Calculated properties

We ran DFT (PBEsol) on tetragonal BeZnTe2 (space group P-4m2, #115) (remark: without LO-TO splitting) and found that its highest optical phonon frequency at Γ is 472 1/cm.
We ran DFT (PBEsol) on Sc2TiIn (space group P4/mmm) and found that its lowest q = 0 optical phonon frequency ν_opt (minus sign if imaginary) is 122.8 1/cm.
We ran PET-OMat-S (machine-learned potential) on CoRh6Au (space group P4/mmm) (remark: not the ground state) and found that its shear modulus (VRH average) is 95.79 GPa, its Young's modulus (Voigt–Reuss–Hill average) is 248.2 GPa, its frequency of the highest optical mode at Γ in the computed cell is 218.3 1/cm, its Poisson's ratio from the Hill-averaged bulk and shear moduli is 0.295, its v_L (polycrystal) is 5.083 km s⁻¹ and its transverse sound velocity v_t of the polycrystalline aggregate is 2.740 km s⁻¹.
We ran DFT (PBEsol) on tetragonal CoAg2Cu2 (space group I4/mmm, #139) (-1% biaxial strain in the (001) plane) (remark: doubtful) and found that its magnetocrystalline anisotropy energy (MAE, easy axis positive) is 0.046 meV atom⁻¹ and its magnetocrystalline anisotropy energy density (positive for an easy axis) is 0.552 MJ/m³.